DFT-r2SCAN run on Pb4SnSe2Te3 (space group R3m) finished: formation energy = -0.5 eV/atom
vdW-DF3-opt1 run on NaIBr2 (space group P63/mmc) finished: volume = 35 Å³/atom